{"compound": "amorphous InGaZnO4 cooled from the melt at 270 K/ps", "system": "O atom (bonded to 2 Ga and 1 Zn; to 1 In, 2 Ga and 1 Zn without the defect; 2.64 Å from the defect) at interstitial H (charge -1; as a hydroxyl; nearest metals Ga at 2.5 Å, Ga at 2.6 Å, Zn at 2.6 Å, In at 2.7 Å and Ga at 2.8 Å)", "method": "LAK on r2SCAN geometries", "remark": "such values missed their lab check; a learned potential made the glass; it may ionize in a larger cell; metals trap two of the electrons, and in HSE06 such forms are almost never as stable as charge +1; includes a lasting rearrangement of the glass", "¹⁷O C_Q [MHz]": 3.06}